1. amorphous MoO3 with 4.1 OH per nm² (a model of molybdenum's native oxide), carrying the product of O-H* + MoO2(acac)2 → O-MoO2(acac)* + Hacac, reaction MoO2(acac)* + H2 → MoHO(OH)(acac)*, 1.46 nm² cell: r²SCAN+rVV10 (remark: one patch of a glass that a learned potential made; the precursor's own reaction is doubtful) lower bound on the magnitude of the imaginary vibrational frequency at the transition state 1511 cm-1
2. amorphous Si3N4 film surface with NH2 and NH site densities of 4.3 and 4.3 nm⁻², respectively, tricarbonyl(trimethylenemethane)ruthenium adsorbed on a full inhibitor layer of 1,2-ethanedithiol (bound by ethanedithiol + NH2* → C2H5S2* + NH3; 3.4 per nm²), 1.16 nm² cell: ωB97M-V//r²SCAN+rVV10 (remark: not checked against measurements; one patch of a glass that a learned potential made; the reference layer relaxed to a lower form; the slab has a lower form) non-dissociative adsorption energy (negative if bound) -0.61 eV
3. bare Cu(100), bis(ethylcyclopentadienyl)ruthenium adsorbed, 1.01 nm² cell: RPBE//r²SCAN+rVV10 (remark: not checked against measurements; crowded by its periodic images) non-dissociative adsorption energy (negative if bound) 0.62 eV
4. amorphous HfO2 surface with 6.7 F atoms per nm², reaction MoOCl4 → MoOCl3* + Cl* (with one of the surface's O pulled off it and onto the Mo in the product's settled form), 1.19 nm² cell: HSE06-D3(BJ)//r²SCAN+rVV10 (remark: not checked against measurements; one patch of a glass that a learned potential made; the slab has a lower form) ΔE_rxn (separated reactants → adsorbed products, surface annealed) -2.25 eV
5. amorphous SiO2 with 4.1 OH per nm², trihydrido(trimethylamine)aluminium adsorbed, 1.45 nm² cell: r²SCAN+rVV10 (remark: one patch of a glass that a learned potential made; the slab has a lower form) min. d(H···H) between adsorbate and surface 1.48 Å, adsorbate net charge from Bader analysis 0.13 e
6. OH/4H-SiC(0001) (one OH on every first-layer Si), methoxo(methyl)bis(methylcyclopentadienyl)hafnium adsorbed, 0.98 nm² cell, gas at 10 Pa: transition-state theory on ωB97M-V//r²SCAN+rVV10 (remark: not checked against measurements; on the hexagonally stacked one of this polytype's two terraces) base-10 logarithm of the equilibrium fractional coverage of the intact adsorbate at 250 °C, without reactions -6.7
7. bare W(110), MoOF4 adsorbed on a full inhibitor layer of butanethiol (bound by BuSH → C4H9S* + ½ H2; 6.1 per nm²), 1.48 nm² cell: transition-state theory on optB88-vdW//r²SCAN+rVV10 (remark: not checked against measurements; the adsorbed precursor is ionized, so this holds only at about one per cell; with estimated vibrations) Arrhenius E_des for intact molecular desorption at 400 °C 1.08 eV, log10 of the rate coefficient for molecular desorption in s⁻¹ at 250 °C 5.5, log10 of the rate coefficient for molecular desorption in s⁻¹ at 400 °C 7.8, log10 of the rate coefficient for molecular desorption in s⁻¹ at 550 °C 9.3
8. amorphous TiO2 with 4.1×10¹⁴ OH/cm², reaction O-H* + Ru(EtCp)(dmpd) → O-Ru(dmpd)* + EtCpH (Ru(EtCp)(dmpd) = (2,4-dimethylpentadienyl)(ethylcyclopentadienyl)ruthenium), 1.46 nm² cell, gas at 10 Pa: transition-state theory on rev-vdW-DF2//r²SCAN+rVV10 (remark: this method missed its lab check on sticking probabilities; one patch of a glass that a learned potential made) log10 of net reaction events per site per second at 150 °C, disregarding competing reactions -9.4, log10 of net reaction events per site per second at 250 °C, disregarding competing reactions -6.8, log10 of net reaction events per site per second at 350 °C, disregarding competing reactions -5.3, log10 of net reaction events per site per second at 450 °C, disregarding competing reactions -4.5
9. clean c-TaN(100), distorted, reaction Mo(C6H6)2 → Mo(C6H6)* + C6H6*, 1.54 nm² cell, gas at 10 Pa: transition-state theory on r²SCAN+rVV10 (remark: this method missed its lab check on sticking probabilities; a lower, reacted state exists; a structure isn't fully relaxed; crowded by its periodic images; from a constrained structure, not a true saddle; its electronic state is in doubt; the ideal slab's distortion is peculiar to this cell; with estimated vibrations) log10 of net reaction events per site per second at 150 °C, disregarding competing reactions 4.2, log10 of net reaction events per site per second at 250 °C, disregarding competing reactions 4.2, log10 of net reaction events per site per second at 350 °C, disregarding competing reactions 4.1, log10 of net reaction events per site per second at 450 °C, disregarding competing reactions 4.1
10. Si(110), with one H on each top Si atom, tetrakis(ethylmethylamido)hafnium adsorbed, 1.25 nm² cell: transition-state theory on ωB97M-V//r²SCAN+rVV10 (remark: not checked against measurements; crowded by its periodic images) Arrhenius E_des for intact molecular desorption at 250 °C 0.76 eV, log10 of the rate coefficient for molecular desorption in s⁻¹ at 150 °C 9.8, log10 of the rate coefficient for molecular desorption in s⁻¹ at 250 °C 11.6, log10 of the rate coefficient for molecular desorption in s⁻¹ at 350 °C 12.7
11. Si0.5Ge0.5(100) with Si-OH and Ge-H on every dimer, zigzagging between the two sides of the row, reaction MoCl5 → MoCl4* + Cl* (opening one of the surface's Si-Ge bonds), 1.22 nm² cell: HSE06-D3(BJ)//r²SCAN+rVV10 (remark: r2SCAN+rVV10 missed its lab check on barriers; its electronic state is in doubt; one random arrangement of the alloy) reaction barrier from the adsorbed state 0.87 eV, transition-state level, with the zero of energy at the separated reactants -0.91 eV
12. Ru(0001) surface covered by disordered RuO2 with 3.8 OH/nm² (Ru native-oxide model), MoCl5 adsorbed on a full inhibitor layer of acetylacetone (enol) (bound by Hacac + OH* → C5H7O2* + H2O; 2.5 per nm²), less one molecule per cell,, 1.57 nm² cell: transition-state theory on rev-vdW-DF2//r²SCAN+rVV10 (remark: not checked against measurements; its electronic state is in doubt; one patch of a glass that a learned potential made; with estimated vibrations) Arrhenius E_des for intact molecular desorption at 400 °C 2.04 eV, log10 of the rate coefficient for molecular desorption in s⁻¹ at 250 °C -0.7, log10 of the rate coefficient for molecular desorption in s⁻¹ at 400 °C 3.7, log10 of the rate coefficient for molecular desorption in s⁻¹ at 550 °C 6.5
13. bare Ru(0001), reaction Ru(tmm)(CO)3 → Ru(tmm)(CO)2* + CO* (Ru(tmm)(CO)3 = tricarbonyl(trimethylenemethane)ruthenium) at a full inhibitor layer of imidazole (bound by imidazole → C3H3N2* + ½ H2; 4.4 per nm²), 1.57 nm² cell: r²SCAN+rVV10 (remark: a spectator ligand has slipped on or left its metal; the inhibitors move aside, over an unknown barrier) Bader partial charge on the reacting C atom in the transition-state structure 0.64 e
14. amorphous InGaZnO4 with 6.9×10¹⁴ OH/cm², reaction O-H* + Hf(OtBu)4 → O-Hf(OtBu)3* + tBuOH (Hf(OtBu)4 = tetrakis(tert-butoxo)hafnium), 2.33 nm² cell, gas at 10 Pa: transition-state theory on HSE06-D3(BJ)//r²SCAN+rVV10 (remark: r2SCAN+rVV10 missed its lab check on sticking probabilities; includes a rearrangement of the surface; one patch of a glass that a learned potential made; the adsorbed molecule has a nearly broken bond; the slab has a lower form) Ea(from adsorbed state, 250 °C) in the Arrhenius rate law 0.23 eV, log10 k_fwd (k_fwd in s⁻¹, adsorbed reactant) at 250 °C 9.6
15. bare Mo(110), reaction Ta(NtBu)(NMe2)3 → Ta(NtBu)(NMe2)2* + NMe2* (Ta(NtBu)(NMe2)3 = (tert-butylimido)tris(dimethylamido)tantalum) at a full inhibitor layer of (dimethylamino)trimethylsilane (bound by SiMe3(NMe2) → SiC5H14N* + ½ H2; 2.0 per nm²), less one molecule per cell,, 1.54 nm² cell: r²SCAN+rVV10 Bader partial charge on the reacting Mo atom in the transition-state structure 0.30 e, Bader partial charge on the reacting Ta atom in the transition-state structure 2.07 e, Bader partial charge on the reacting N atom in the transition-state structure -1.17 e
16. bare TiN(100), reaction WOCl4 → WOCl3* + Cl* at a full inhibitor layer of butanethiol (bound by BuSH → C4H9S* + ½ H2; 5.6 per nm²), less one molecule per cell,, 1.78 nm² cell: rev-vdW-DF2//r²SCAN+rVV10 (remark: not checked against measurements; a product has no bond to the surface, and might desorb; other bonds change too; the inhibitors move aside, over an unknown barrier; the reference layer relaxed to a lower form) adsorbed-product state energy with respect to the isolated reactants -0.28 eV